Relaxed structures from a DFT study of a Si dangling bond (backed by three Si, a centre of the Pb family) near the interface of HfO2/SiO2 on Si(110)

They can include metastable forms and reference structures, such as a clean host or a free molecule. Learned potentials proposed many of the starting structures, and made any amorphous part.

A reaction's end (H5Hf34O130Si122, net moment 1 μB), relaxed in HSE06:
291
Lattice="10.8885 0 0 0 11.549 0 -0.6497 0.8591 35.8661" pbc="T T T"
Si 2.39 5.863 0.184
Si 8.02 5.993 0.324
Si 1.161 7.915 0.321
Si 2.544 9.861 0.254
Si 6.758 3.963 0.376
Si 6.768 7.984 0.381
Si 7.9 10.058 0.356
Si 6.492 0.393 0.536
Si 2.586 2.143 0.479
Si 8.108 2.052 0.531
Si 1.237 0.227 0.569
Si 1.107 3.947 0.555
Si 3.919 5.967 2.092
Si 5.293 7.911 2.21
Si 3.88 9.803 2.233
Si 5.344 4.07 2.29
Si 9.344 5.977 2.305
Si 10.715 7.921 2.289
Si 9.332 9.863 2.282
Si 5.173 0.21 2.411
Si 9.442 2.099 2.432
Si 3.924 2.182 2.39
Si 10.777 0.175 2.467
Si 10.702 4.054 2.467
Si 2.588 5.991 4.123
Si 6.635 0.188 4.248
Si 6.656 4.074 4.237
Si 7.999 5.999 4.224
Si 1.185 7.896 4.213
Si 6.609 7.895 4.186
Si 2.566 9.796 4.209
Si 7.986 9.81 4.214
Si 1.25 0.189 4.322
Si 7.981 2.121 4.264
Si 2.543 2.16 4.284
Si 1.21 4.09 4.324
Si 5.282 4.066 6.142
Si 3.911 5.982 6.102
Si 9.354 5.991 6.148
Si 5.276 7.893 6.119
Si 3.933 9.814 6.136
Si 9.353 9.812 6.146
Si 5.276 0.2 6.154
Si 10.715 0.195 6.167
Si 3.935 2.138 6.167
Si 9.362 2.132 6.183
Si 10.717 4.071 6.228
Si 10.735 7.896 6.152
Si 1.222 0.196 8.034
Si 6.607 7.892 8.045
Si 6.629 0.206 8.069
Si 2.569 2.133 8.078
Si 7.995 2.133 8.109
Si 1.205 4.052 8.145
Si 6.634 4.055 8.066
Si 2.573 5.966 8.07
Si 7.984 5.987 8.051
Si 1.224 7.905 8.062
Si 2.578 9.825 8.069
Si 7.971 9.811 8.066
Si 9.412 5.998 9.908
Si 10.693 11.732 9.869
Si 3.888 2.139 10.025
Si 9.4 2.125 10.015
Si 5.302 4.03 10.006
Si 3.909 5.933 10.033
Si -0.142 7.92 9.968
Si 5.24 7.888 9.961
Si 3.904 9.829 10.033
Si 9.349 9.819 9.973
Si 5.261 11.755 9.978
Si -0.167 4.074 10.073
Si 6.851 4.022 11.8
Si 8.082 5.998 11.795
Si 6.698 7.878 11.783
Si 1.117 11.736 11.753
Si 6.663 11.769 11.849
Si 2.363 2.172 11.852
Si 1.238 7.869 11.874
Si 8.027 9.824 11.931
Si 8.101 2.056 11.977
Si 2.538 5.941 11.987
Si 2.512 9.847 11.966
Si 1.023 4.072 12.127
Si 5.369 4.102 13.523
Si 5.147 0.435 13.599
Si 3.834 2.345 13.594
Si 5.376 8.007 13.677
Si 4.09 9.923 13.736
Si -0.142 11.711 13.697
Si 4.066 6.005 13.795
Si 9.274 5.994 13.797
Si -0.086 7.78 13.778
Si 9.481 9.686 13.83
Si 9.213 1.897 14.107
Si 10.433 3.99 14.143
O 1.22 11.858 14.668
H 5.867 0.683 14.85
H 8.284 6.206 14.89
O 6.34 8.337 14.965
O 3.292 2.785 15.121
O 5.63 3.961 15.19
O 0.82 7.794 15.181
O 3.507 5.477 15.285
O 8.738 9.333 15.265
O 8.24 1.477 15.396
O 3.842 9.709 15.361
O 0.233 4.224 15.65
Si 4.108 4.035 15.837
Si 7.265 9.232 15.93
O 6.845 10.793 16.109
Si 1.241 11.527 16.236
O 0.419 10.142 16.37
Si 7.617 0.585 16.624
Si 0.911 8.614 16.56
Si 3.43 9.902 16.888
O 2.682 11.34 16.925
O 0.497 1.137 17.013
Si -0.145 4.493 17.187
O 2.406 8.67 17.175
O 9.388 5.373 17.349
O 7.187 8.497 17.35
O 4.048 3.921 17.425
O 6.538 1.418 17.525
O 8.787 11.65 17.635
O -0.059 8.023 17.678
O 10.412 3.158 18.026
O 1.041 5.25 17.989
O 4.511 9.913 18.091
Si 0.474 1.924 18.396
O 7.047 5.888 18.64
Si 8.635 5.752 18.705
O 1.93 2.31 19.002
Si 6.519 1.804 19.106
O 8.98 7.326 19.156
Hf 6.854 7.939 19.178
Si 10.477 8 19.231
O 7.307 3.169 19.341
Hf 3.65 3.715 19.339
Hf 9.121 11.132 19.489
O -0.108 1.012 19.637
Si 1.238 5.538 19.592
O 5.012 2.058 19.746
O 4.775 7.912 19.666
Si 4.226 9.486 19.65
O 2.823 5.565 19.82
O 7.72 9.624 19.881
O 7.268 0.616 19.966
O 0.582 6.98 19.981
O 10.376 9.438 19.964
O 8.989 4.987 20.086
O 2.738 9.803 20.132
O 0.566 4.369 20.472
O 5.013 4.785 20.499
Hf 6.989 4.554 20.722
O 5.242 10.133 20.723
O 6.697 6.724 21.01
Hf 1.611 1.458 21.064
O 2.999 2.945 21.122
Hf 4.488 6.645 21.416
O 9.037 11.288 21.528
Hf 6.917 10.766 21.599
O 3.172 12.03 21.795
Hf 10.091 4.66 21.923
Hf 4.59 2.102 21.972
O 3.091 7.968 22.025
O 0.721 11.199 21.984
O 6.386 3.065 22.062
O 9.542 7.454 22.103
Hf 2.484 9.996 22.141
Hf 9.992 9.436 22.233
O 8.072 5.032 22.515
O 7.79 9.213 22.598
O 5.655 12.008 22.625
O 9.441 2.884 22.704
O 1.009 2.159 22.812
O 3.397 5.579 22.788
Hf 7.732 7.123 22.811
O 0.947 8.781 22.941
O 0.514 5.551 22.984
O 5.604 7.391 23.102
Hf 10.134 0.881 23.233
Hf 1.779 6.976 23.448
O 3.757 2.893 23.713
Hf 7.569 2.9 23.754
O 3.779 10.015 23.76
O 8.224 0.973 23.871
O 9.796 10.497 23.893
O 5.975 4.675 24.455
Hf 4.011 4.839 24.525
Hf 4.875 8.486 24.62
O 6.273 10.12 24.629
Hf 4.957 11.672 24.571
Hf 1.906 2.3 24.726
O 6.051 1.861 24.813
O 8.326 6.701 24.75
O 3.33 7.103 24.832
O 0.192 1.161 25.003
O 3.121 0.78 25.248
O 2.091 4.278 25.261
O 0.689 6.799 25.358
Hf 8.268 10.529 25.404
O 7.945 3.509 25.652
Hf 7.14 5.434 26.018
O 5.86 7.08 26
O 9.666 9.181 25.981
Hf 9.792 7.31 26.112
O 8.897 12.016 26.458
O 4.497 9.223 26.587
O 5.225 11.796 26.629
O 3.899 5.406 26.653
Hf 6.443 2.328 26.754
Hf 1.758 5.675 26.799
O 1.601 2.056 26.878
Hf -0.103 12.079 27.042
O 7.354 9.872 27.083
O 4.414 2.553 27.227
O 8.581 6.122 27.325
Hf 3.24 0.799 27.406
O 6.238 4.256 27.422
O 1.725 10.836 27.363
Hf 4.452 7.337 27.46
O 0.148 4.683 27.571
O 2.437 7.538 27.605
Hf 5.698 10.21 27.911
O -0.141 7.423 27.979
Hf 1.107 9.04 28.262
Hf 4.402 4.191 28.429
O 6.847 1.551 28.498
O -0.431 1.773 28.467
O 2.461 4.555 28.471
O -0.497 10.468 28.483
Hf 1.039 3.05 28.696
O 5.323 8.509 28.929
Hf 9.771 5.673 28.979
O 4.91 6.069 29.029
O 4.271 11.431 29.009
O 2.62 1.827 29.265
O 8.259 4.62 29.731
O 8.073 11.264 29.737
Si 9.559 10.658 29.871
Si 7.319 1.128 29.972
O 0.193 4.333 30.135
O 1.726 8.969 30.066
O 4.679 3.285 30.323
O 9.358 9.194 30.426
Hf 4.097 1.134 30.583
O 8.325 2.189 30.626
O 9.754 6.735 30.649
Hf 5.372 7.235 30.632
O 6.022 0.896 30.896
O 7.26 7.602 30.903
O -0.416 11.535 30.866
Si 8.171 3.738 31.07
Si 8.81 7.906 31.197
O 3.975 8.398 31.343
Si 2.388 8.496 31.48
O 0.445 2.333 31.682
Si 0.052 3.909 31.711
Si 5.194 4.046 31.714
O 4.844 5.594 31.684
O 6.789 3.899 31.879
O 1.785 7.058 31.914
O 9.387 4.08 32.108
O 3.297 11.788 32.133
Si -0.201 0.914 32.151
O 1.098 4.68 32.665
O 2.002 9.524 32.651
O 4.428 3.128 32.832
O 8.913 8.266 32.774
O 9.293 1.106 32.943
Si 2.29 11.03 33.144
O 0.872 11.792 33.136
Si 1.283 6.214 33.182
H 6.23 7.772 33.224
H 5.506 7.669 33.38
O -0.185 6.631 33.679
Si 9.562 7.668 34.102
Si 8.961 1.152 34.515
Si 4.359 3.08 34.459
O 2.266 6.428 34.475
O 2.755 10.922 34.706
O 8.145 2.494 34.936
O 2.819 3.088 34.945
O 8.427 6.877 34.934
O 8.167 11.337 34.909
O 5.038 1.712 35.015
O 5.121 4.426 34.968
O 10.245 8.835 34.993
O -0.518 1.25 35.255
H -0.494 4.629 35.29

A reaction's end (H5Hf34O130Si122, net moment 1 μB), relaxed in HSE06:
291
Lattice="10.8885 0 0 0 11.549 0 -0.6497 0.8591 35.8661" pbc="T T T"
Si 2.58 9.871 0.232
H 3.923 6.044 0.34
Si 8.053 6.029 0.32
Si 1.25 7.893 0.265
Si 6.755 8.004 0.345
Si 6.804 3.99 0.401
Si 7.97 10.063 0.415
Si 2.672 2.147 0.519
Si 1.3 4.021 0.544
Si 1.292 0.252 0.574
Si 6.571 0.41 0.578
Si 8.171 2.087 0.575
Si 3.933 9.829 2.234
Si 9.413 6.005 2.29
Si 10.821 7.919 2.268
Si 5.395 7.976 2.298
Si 9.421 9.864 2.317
Si 5.246 0.224 2.445
Si 4.003 2.197 2.435
Si 9.55 2.158 2.443
Si 5.438 4.073 2.364
Si 10.831 4.123 2.436
Si 10.837 0.199 2.472
Si 4.127 6.014 2.546
Si 8.088 6.022 4.235
Si 1.247 7.928 4.239
Si 6.722 7.941 4.241
Si 2.632 9.825 4.222
Si 1.312 0.215 4.333
Si 6.734 0.213 4.269
Si 8.095 2.146 4.294
Si 2.608 2.185 4.314
Si 6.761 4.084 4.29
Si 2.638 6.024 4.34
Si 8.1 9.843 4.27
Si 1.272 4.114 4.356
Si 4.008 9.843 6.148
Si -0.086 0.221 6.2
Si 5.359 0.227 6.17
Si 9.443 2.147 6.228
Si 4.008 2.161 6.192
Si 5.359 4.086 6.182
Si 3.996 6.007 6.247
Si 9.428 6.016 6.17
Si -0.084 7.926 6.182
Si 5.353 7.922 6.152
Si 9.439 9.848 6.204
Si -0.105 4.091 6.26
Si 1.305 0.221 8.062
Si 6.692 0.229 8.099
Si 2.645 2.158 8.106
Si 8.061 2.152 8.141
Si 6.704 4.075 8.104
Si 8.049 6.011 8.068
Si 1.299 7.929 8.092
Si 6.676 7.92 8.078
Si 2.655 9.848 8.088
Si 8.038 9.839 8.106
Si 1.277 4.073 8.177
Si 2.643 5.989 8.175
Si 9.476 6.022 9.925
Si -0.128 11.753 9.888
Si 9.465 2.143 10.041
Si 5.367 4.051 10.043
Si -0.079 7.946 9.989
Si 5.303 7.909 9.99
Si 9.414 9.844 10.007
Si 5.322 11.776 10.006
Si 3.954 2.162 10.055
Si -0.108 4.094 10.093
Si 3.978 5.954 10.114
Si 3.969 9.849 10.057
Si 6.916 4.042 11.83
Si 8.142 6.02 11.808
Si 6.761 7.902 11.804
Si 1.175 11.756 11.774
Si 2.415 2.194 11.867
Si 1.297 7.891 11.897
Si 6.723 11.789 11.877
Si 8.161 2.073 11.997
Si 2.588 5.96 12.039
Si 8.086 9.846 11.96
Si 2.571 9.868 11.986
Si 1.074 4.09 12.149
Si 5.426 4.126 13.546
Si 5.199 0.462 13.618
Si 3.886 2.371 13.603
Si 5.427 8.025 13.689
Si -0.092 11.722 13.714
Si 4.117 6.028 13.828
Si 9.327 6.009 13.809
Si -0.033 7.795 13.794
Si 4.146 9.946 13.757
Si 9.533 9.699 13.856
Si 9.262 1.908 14.124
Si 10.478 4 14.152
O 1.273 11.855 14.681
H 5.897 0.739 14.874
H 8.337 6.223 14.9
O 6.393 8.335 14.977
O 3.337 2.809 15.127
O 5.681 3.973 15.213
O 0.875 7.797 15.196
O 3.567 5.501 15.32
O 8.787 9.344 15.289
O 8.273 1.494 15.404
O 3.886 9.733 15.379
O 0.274 4.236 15.66
Si 4.157 4.049 15.853
Si 7.307 9.243 15.938
O 6.873 10.802 16.089
Si 1.272 11.527 16.249
O 0.456 10.14 16.385
Si 7.632 0.596 16.617
Si 0.956 8.614 16.576
Si 3.467 9.919 16.904
O 0.501 1.135 17.004
O 2.708 11.351 16.952
Si -0.13 4.497 17.19
O 2.45 8.679 17.189
O 9.402 5.378 17.342
O 4.082 3.923 17.438
O 7.216 8.521 17.361
O 6.542 1.416 17.517
O 8.794 11.653 17.634
O -0.018 8.014 17.686
O 10.409 3.158 18.016
O 1.053 5.246 18.002
O 4.548 9.931 18.107
Si 0.466 1.921 18.387
O 7.051 5.89 18.623
Si 8.639 5.754 18.692
O 1.923 2.306 18.991
Si 6.511 1.797 19.1
O 8.986 7.327 19.142
Hf 6.852 7.938 19.175
Si 10.485 7.995 19.231
O 7.302 3.16 19.337
Hf 3.642 3.711 19.337
Hf 9.112 11.121 19.483
O -0.118 1.009 19.627
Si 1.237 5.535 19.605
O 5.002 2.052 19.736
O 4.768 7.906 19.651
Si 4.234 9.484 19.654
O 2.822 5.569 19.835
O 7.719 9.614 19.899
O 7.255 0.604 19.96
O 0.577 6.974 19.997
O 10.376 9.435 19.957
O 8.984 4.983 20.073
O 2.741 9.808 20.117
O 0.561 4.359 20.471
O 5.006 4.778 20.489
Hf 6.982 4.552 20.707
O 5.243 10.108 20.745
Hf 1.599 1.452 21.047
O 6.686 6.721 20.995
O 2.985 2.94 21.113
Hf 4.464 6.636 21.397
O 9.033 11.282 21.517
Hf 6.912 10.769 21.611
O 3.156 12.026 21.788
Hf 10.073 4.643 21.912
Hf 4.573 2.1 21.965
O 6.37 3.059 22.043
O 3.067 7.96 22.003
O 0.709 11.195 21.966
O 9.521 7.451 22.087
Hf 2.466 9.991 22.124
Hf 9.979 9.427 22.222
O 8.056 5.027 22.499
O 7.787 9.217 22.619
O 5.626 12.002 22.608
O 9.41 2.873 22.692
O 0.976 2.161 22.782
O 3.369 5.573 22.771
Hf 7.711 7.12 22.795
O 0.929 8.777 22.924
O 0.486 5.543 22.974
O 5.581 7.385 23.083
Hf 10.105 0.873 23.197
Hf 1.753 6.969 23.427
O 3.723 2.89 23.698
Hf 7.54 2.881 23.733
O 3.744 10.001 23.748
O 8.178 0.943 23.813
O 9.794 10.495 23.881
O 5.938 4.662 24.426
Hf 3.974 4.832 24.51
Hf 4.92 11.658 24.546
Hf 4.844 8.47 24.602
O 6.234 10.105 24.592
Hf 1.869 2.297 24.696
O 8.287 6.691 24.732
O 6.013 1.849 24.778
O 3.294 7.096 24.814
O 0.142 1.17 24.97
O 3.082 0.766 25.21
O 2.048 4.273 25.235
O 0.652 6.801 25.332
Hf 8.231 10.499 25.353
O 7.902 3.491 25.634
Hf 7.094 5.418 25.991
O 5.814 7.06 25.977
O 9.646 9.167 25.959
Hf 9.753 7.295 26.091
O 8.829 11.995 26.411
O 3.847 5.395 26.636
O 4.465 9.208 26.573
O 5.197 11.78 26.601
Hf 6.388 2.32 26.72
O 1.555 2.038 26.828
Hf 1.708 5.674 26.774
O 7.312 9.823 27.022
Hf -0.165 12.058 26.988
O 4.352 2.54 27.179
O 8.525 6.114 27.3
O 1.658 10.826 27.294
Hf 3.196 0.775 27.36
O 6.172 4.246 27.384
Hf 4.41 7.32 27.441
O 0.094 4.668 27.507
O 2.397 7.535 27.587
Hf 5.68 10.185 27.889
O -0.178 7.392 27.954
Hf 1.049 9.045 28.193
O -0.488 1.745 28.416
Hf 4.339 4.162 28.405
O 2.402 4.543 28.448
O 10.319 10.451 28.436
O 6.755 1.58 28.483
Hf 0.983 3.026 28.617
Hf 9.701 5.644 28.941
O 5.308 8.481 28.912
O 4.856 6.037 29.006
O 4.216 11.4 28.961
O 2.565 1.802 29.206
O 7.949 11.227 29.627
O 8.194 4.552 29.655
Si 9.43 10.599 29.792
Si 7.231 1.099 29.935
O 0.089 4.272 30.044
O 1.689 9.091 29.989
O 4.586 3.258 30.317
O 9.162 9.116 30.269
Hf 4.024 1.097 30.534
O 8.259 2.127 30.602
O 9.603 6.689 30.62
Hf 5.285 7.196 30.616
O 5.945 0.858 30.869
O 10.295 11.437 30.859
Si 8.102 3.689 31.004
O 7.131 7.573 31.065
Si 8.702 7.888 31.187
O 3.865 8.327 31.31
Si 2.28 8.495 31.385
O 0.365 2.248 31.576
Si -0.037 3.818 31.606
O 1.544 7.071 31.635
Si 5.131 4.019 31.698
O 4.768 5.564 31.679
O 6.73 3.882 31.812
O 9.318 4.017 32.043
Si -0.29 0.848 32.102
O 3.223 11.732 32.066
O 1.027 4.631 32.49
O 1.936 9.461 32.626
O 8.957 8.36 32.719
O 4.439 3.107 32.86
Si 1.13 6.191 32.915
O 9.26 1.114 32.962
Si 2.227 10.98 33.092
O 0.802 11.726 33.062
O -0.3 6.558 33.548
Si 9.553 7.68 34.037
O 2.2 6.442 34.094
Si 9.016 1.179 34.549
Si 4.422 3.069 34.485
O 2.727 10.925 34.645
O 8.396 6.936 34.88
O -0.571 8.779 34.949
O 5.127 1.714 35.044
O 8.204 2.518 34.98
O 2.887 3.058 34.978
O 5.168 4.424 35
H 5.189 8.854 35.033
O 8.26 11.355 34.986
O -0.429 1.304 35.228
H -0.32 4.678 35.296
Si 1.882 6.756 35.689

A reaction's end (H3Hf34O130Si122, net moment 1 μB), relaxed in HSE06:
289
Lattice="10.8885 0 0 0 11.549 0 -0.6497 0.8591 35.8661" pbc="T T T"
Si 2.397 5.854 0.185
Si 8.02 5.993 0.294
Si 1.175 7.909 0.329
Si 6.758 7.978 0.342
Si 2.549 9.86 0.253
Si 7.899 10.05 0.345
Si 6.761 3.961 0.366
Si 6.495 0.387 0.532
Si 8.109 2.049 0.529
Si 2.587 2.137 0.476
Si 1.237 0.223 0.568
Si 1.109 3.941 0.552
Si 3.925 5.962 2.089
Si 5.301 7.907 2.192
Si 3.887 9.8 2.228
Si 5.35 4.068 2.283
Si 9.343 5.977 2.286
Si 10.72 7.917 2.289
Si 9.333 9.856 2.274
Si 5.177 0.207 2.407
Si 9.442 2.097 2.43
Si 3.929 2.179 2.385
Si 10.774 0.171 2.462
Si 10.7 4.053 2.46
Si 2.591 5.988 4.118
Si 6.639 0.185 4.245
Si 6.66 4.071 4.231
Si 8.004 5.997 4.211
Si 1.188 7.892 4.212
Si 6.612 7.892 4.173
Si 2.569 9.793 4.203
Si 7.989 9.806 4.208
Si 1.252 0.186 4.314
Si 7.983 2.118 4.262
Si 2.544 2.158 4.276
Si 1.211 4.089 4.317
Si 5.278 0.198 6.149
Si 5.284 4.064 6.136
Si 3.913 5.979 6.097
Si 9.357 5.989 6.139
Si 5.278 7.891 6.108
Si 10.737 7.894 6.149
Si 3.935 9.812 6.13
Si 9.356 9.81 6.14
Si 10.718 0.193 6.162
Si 3.936 2.136 6.16
Si 9.366 2.13 6.18
Si 10.719 4.069 6.223
Si 1.225 0.194 8.029
Si 7.986 5.985 8.042
Si 6.608 7.89 8.036
Si 6.631 0.204 8.064
Si 2.571 2.132 8.073
Si 7.997 2.131 8.105
Si 1.207 4.051 8.14
Si 6.636 4.053 8.061
Si 2.576 5.964 8.065
Si 1.226 7.903 8.059
Si 2.581 9.823 8.064
Si 7.973 9.809 8.06
Si 9.413 5.997 9.902
Si 10.695 11.73 9.865
Si 3.889 2.138 10.021
Si 9.402 2.123 10.011
Si 5.304 4.029 10.001
Si 3.912 5.932 10.029
Si -0.14 7.919 9.964
Si 5.242 7.886 9.954
Si 3.906 9.827 10.028
Si 9.351 9.817 9.968
Si 5.263 11.754 9.973
Si -0.165 4.072 10.068
Si 1.119 11.736 11.749
Si 2.365 2.171 11.848
Si 6.852 4.021 11.796
Si 8.084 5.997 11.789
Si 6.7 7.877 11.776
Si 6.665 11.768 11.845
Si 1.24 7.868 11.871
Si 8.028 9.823 11.926
Si 8.102 2.055 11.973
Si 2.541 5.94 11.983
Si 2.513 9.845 11.962
Si 1.024 4.071 12.123
Si 5.371 4.102 13.52
Si 5.149 0.433 13.595
Si 3.836 2.345 13.591
Si 5.379 8.007 13.672
Si 4.092 9.921 13.732
Si -0.141 11.712 13.693
Si 4.069 6.005 13.791
Si 9.275 5.994 13.791
Si -0.085 7.781 13.774
Si 9.482 9.687 13.826
Si 9.214 1.897 14.103
Si 10.435 3.99 14.138
O 1.221 11.86 14.665
H 5.87 0.679 14.845
H 8.287 6.207 14.884
O 6.343 8.339 14.959
O 3.294 2.785 15.118
O 5.633 3.96 15.187
O 0.82 7.795 15.179
O 3.509 5.476 15.281
O 8.739 9.335 15.262
O 8.241 1.477 15.393
O 3.843 9.706 15.357
O 0.232 4.226 15.647
Si 4.11 4.035 15.835
Si 7.267 9.233 15.927
O 6.847 10.794 16.108
Si 1.243 11.528 16.232
O 0.421 10.144 16.366
Si 7.618 0.587 16.622
Si 0.911 8.616 16.556
Si 3.431 9.901 16.883
O 2.685 11.34 16.92
O 0.501 1.138 17.012
Si -0.145 4.494 17.184
O 2.406 8.671 17.172
O 9.388 5.374 17.348
O 7.187 8.497 17.346
O 4.049 3.921 17.423
O 6.539 1.42 17.523
O 8.789 11.653 17.633
O -0.059 8.026 17.675
O 10.414 3.159 18.023
O 1.041 5.252 17.985
O 4.511 9.912 18.087
Si 0.477 1.926 18.394
O 7.048 5.89 18.638
Si 8.636 5.754 18.703
O 1.932 2.314 19.001
Si 6.521 1.807 19.104
O 8.98 7.329 19.153
Hf 6.855 7.941 19.174
Si 10.478 8.002 19.228
O 7.307 3.173 19.339
Hf 3.652 3.717 19.337
Hf 9.123 11.136 19.488
O -0.105 1.015 19.636
Si 1.239 5.54 19.588
Si 4.226 9.488 19.647
O 5.014 2.06 19.745
O 4.776 7.913 19.665
O 2.824 5.566 19.816
O 7.721 9.627 19.876
O 7.27 0.62 19.964
O 0.583 6.982 19.977
O 10.377 9.44 19.961
O 8.989 4.99 20.084
O 2.739 9.806 20.131
O 0.566 4.372 20.47
O 5.014 4.789 20.498
Hf 6.99 4.557 20.721
O 5.242 10.136 20.718
O 6.698 6.727 21.009
Hf 1.613 1.462 21.064
O 3.001 2.948 21.122
Hf 4.49 6.649 21.417
O 9.037 11.291 21.526
Hf 6.917 10.768 21.594
O 3.174 12.033 21.794
Hf 10.092 4.664 21.921
Hf 4.591 2.104 21.973
O 3.092 7.972 22.023
O 0.722 11.202 21.983
O 6.388 3.067 22.059
O 9.543 7.456 22.099
Hf 2.486 10 22.14
Hf 9.993 9.439 22.23
O 8.073 5.034 22.515
O 7.791 9.216 22.592
O 5.658 12.009 22.624
O 9.445 2.887 22.701
O 1.012 2.16 22.815
O 3.398 5.583 22.788
Hf 7.734 7.128 22.808
O 0.948 8.785 22.94
O 0.517 5.555 22.982
O 5.606 7.398 23.1
Hf 10.137 0.884 23.234
Hf 1.781 6.98 23.447
O 3.756 2.895 23.713
Hf 7.573 2.905 23.75
O 3.783 10.019 23.759
O 8.23 0.98 23.877
O 9.794 10.498 23.89
O 5.975 4.683 24.452
Hf 4.01 4.842 24.526
Hf 4.877 8.49 24.62
O 6.278 10.123 24.63
Hf 4.963 11.676 24.573
Hf 1.909 2.3 24.73
O 8.329 6.714 24.749
O 6.051 1.867 24.804
O 3.332 7.11 24.83
O 0.196 1.157 25.004
O 3.127 0.78 25.251
O 2.089 4.279 25.263
O 0.689 6.802 25.358
Hf 8.273 10.534 25.407
O 7.945 3.517 25.648
Hf 7.143 5.443 26.013
O 5.861 7.084 25.998
O 9.676 9.19 25.985
Hf 9.796 7.319 26.114
O 8.901 12.017 26.466
O 4.5 9.226 26.591
O 5.239 11.803 26.633
Hf 6.439 2.343 26.746
O 3.894 5.412 26.651
Hf 1.754 5.677 26.801
O 1.601 2.055 26.881
Hf -0.096 12.075 27.046
O 7.356 9.866 27.081
O 4.408 2.563 27.21
O 8.582 6.131 27.325
Hf 3.247 0.803 27.408
O 6.231 4.272 27.411
O 1.733 10.837 27.372
Hf 4.454 7.337 27.459
O 0.145 4.681 27.572
O 2.441 7.542 27.604
Hf 5.705 10.209 27.913
O -0.131 7.422 27.98
Hf 1.116 9.041 28.27
Hf 4.399 4.189 28.427
O 6.836 1.612 28.506
O -0.423 1.765 28.476
O 2.459 4.558 28.471
O -0.492 10.462 28.485
Hf 1.037 3.052 28.698
O 5.333 8.506 28.935
Hf 9.768 5.679 28.981
O 4.902 6.067 29.03
O 4.281 11.438 29.011
O 2.629 1.836 29.263
O 8.255 4.627 29.731
O 8.06 11.294 29.69
Si 9.529 10.653 29.851
Si 7.316 1.154 29.966
O 0.191 4.344 30.134
O 1.744 8.959 30.073
O 4.678 3.297 30.325
O 9.255 9.187 30.368
Hf 4.102 1.141 30.586
O 8.332 2.199 30.632
O 9.724 6.749 30.645
Hf 5.358 7.231 30.635
O 6.026 0.909 30.897
O -0.449 11.5 30.876
O 7.221 7.585 31.024
Si 8.17 3.747 31.073
Si 8.784 7.914 31.213
O 3.987 8.396 31.383
Si 2.395 8.491 31.495
O 0.428 2.325 31.651
Si 0.05 3.906 31.706
Si 5.192 4.052 31.719
O 4.84 5.6 31.704
O 6.788 3.905 31.882
O 1.789 7.051 31.918
Si -0.213 0.907 32.138
O 9.388 4.088 32.109
O 3.298 11.784 32.128
O 1.099 4.669 32.663
O 1.993 9.524 32.656
O 4.428 3.121 32.828
O 8.982 8.321 32.766
O 9.29 1.112 32.94
Si 2.287 11.033 33.14
O 0.871 11.8 33.12
Si 1.285 6.203 33.185
O -0.181 6.624 33.682
Si 9.577 7.678 34.096
Si 8.964 1.151 34.513
Si 4.358 3.072 34.456
O 2.27 6.414 34.477
O 2.751 10.931 34.702
O 8.151 2.493 34.936
O 2.818 3.078 34.94
O 8.42 6.888 34.9
O 8.169 11.336 34.903
O 5.039 1.705 35.011
O 5.12 4.418 34.964
O -0.632 8.831 35.007
O -0.512 1.241 35.249
H -0.49 4.626 35.285
